Computed values

According to rev-vdW-DF2, CF2C(O)CC(CF3)O adsorbed on Rh(100) has a shortest bond from adsorbate O to surface Rh of 2.06 Å, a shortest bond from adsorbate C to surface Rh of 1.99 Å, a longest O-C bond length within the adsorbate of 1.37 Å, a longest C-C bond length within the adsorbate of 1.53 Å and a longest C-F bond length within the adsorbate of 1.36 Å.